DFT (r2SCAN) predicts that Cu2Sb-type MnAlGe in P4/nmm has a principal plasma energy ratio ħω_p,mid/ħω_p,max of 0.98, an integrated solar absorptance A_sol of an optically flat surface of 50 %, a visible light transmittance of a film 200 nm thick of 0.00 %, a plasmonic figure of merit −ε′/ε″ at 555 nm of 0.00, a 555 nm reflectivity of 47 % and a difference in %R between polarizations (λ = 555 nm) of 5 points.
DFT (r2SCAN) predicts that AlCuNi in P4mm has a principal plasma energy ratio ħω_p,mid/ħω_p,max of 1, an integrated solar absorptance A_sol of an optically flat surface of 33 %, a visible light transmittance of a film 200 nm thick of 0.00 %, a plasmonic figure of merit −ε′/ε″ at 555 nm of 0.51, a 555 nm reflectivity of 55 % and a difference in %R between polarizations (λ = 555 nm) of 2 points.
r²SCAN+rVV10 gives Ni3Co4 in P63/m a principal plasma energy ratio ħω_p,mid/ħω_p,max of 0.99, an integrated solar absorptance A_sol of an optically flat surface of 29 %, a plasmonic figure of merit −ε′/ε″ at 800 nm of 0.25, a 800 nm reflectivity of 67 % and a difference in %R between polarizations (λ = 800 nm) of 6 points.
r²SCAN+rVV10 predicts that La2Te in I4/mmm has a principal plasma energy ratio ħω_p,mid/ħω_p,max of 1, an integrated solar absorptance A_sol of an optically flat surface of 42 %, a visible light transmittance of a film 10 nm thick of 43 %, a plasmonic figure of merit −ε′/ε″ at 633 nm of 0.56, a 633 nm reflectivity of 61 % and a difference in %R between polarizations (λ = 633 nm) of 11 points.
DFT (r2SCAN) gives GeSb3Te6 in R3 a principal plasma energy ratio ħω_p,mid/ħω_p,max of 1, an integrated solar absorptance A_sol of an optically flat surface of 43 %, a plasmonic figure of merit −ε′/ε″ at 1064 nm of 0.00, a 1064 nm reflectivity of 52 % and a difference in %R between polarizations (λ = 1064 nm) of 1 points.
DFT (r2SCAN) predicts that Ni3ZnSi2 in P1 has a principal plasma energy ratio ħω_p,mid/ħω_p,max of 0.97, an integrated solar absorptance A_sol of an optically flat surface of 46 %, a visible light transmittance of a film 10 nm thick of 21 %, a plasmonic figure of merit −ε′/ε″ at 633 nm of 0.00, a 633 nm reflectivity of 54 % and a difference in %R between polarizations (λ = 633 nm) of 2 points.
r²SCAN+rVV10 gives Ti2NbBi in P4/mmm a principal plasma energy ratio ħω_p,mid/ħω_p,max of 0.76, an integrated solar absorptance A_sol of an optically flat surface of 43 %, a visible light transmittance of a film 10 nm thick of 18 %, a plasmonic figure of merit −ε′/ε″ at 633 nm of 0.00, a 633 nm reflectivity of 53 % and a difference in %R between polarizations (λ = 633 nm) of 6 points.
DFT (r2SCAN) predicts that Ta2Tm2C3 in C2/m has a principal plasma energy ratio ħω_p,mid/ħω_p,max of 0.70, an integrated solar absorptance A_sol of an optically flat surface of 53 %, a visible light transmittance of a film 200 nm thick of 0.00 %, a plasmonic figure of merit −ε′/ε″ at 555 nm of 0.00, a 555 nm reflectivity of 43 % and a difference in %R between polarizations (λ = 555 nm) of 4 points.
r²SCAN+D4 predicts that La3Pt4 in R-3 has a principal plasma energy ratio ħω_p,mid/ħω_p,max of 0.67 and an integrated solar absorptance A_sol of an optically flat surface of 47 %.
DFT (r2SCAN) predicts that RuTiO4 in Cmmm (remark: only rough, in a semimetal) has a principal plasma energy ratio ħω_p,mid/ħω_p,max of 0.92.
DFT (r2SCAN) predicts that Zn6Rh in C2/c has a principal plasma energy ratio ħω_p,mid/ħω_p,max of 0.95, an integrated solar absorptance A_sol of an optically flat surface of 36 %, a visible light transmittance of a film 10 nm thick of 24 %, a plasmonic figure of merit −ε′/ε″ at 633 nm of 0.11, a 633 nm reflectivity of 54 % and a difference in %R between polarizations (λ = 633 nm) of 10 points.
DFT (r2SCAN) predicts that Mn2LaSi2 in I4/mmm has a principal plasma energy ratio ħω_p,mid/ħω_p,max of 0.77, an integrated solar absorptance A_sol of an optically flat surface of 52 %, a visible light transmittance of a film 10 nm thick of 20 %, a plasmonic figure of merit −ε′/ε″ at 633 nm of 0.00, a 633 nm reflectivity of 49 % and a difference in %R between polarizations (λ = 633 nm) of 8 points.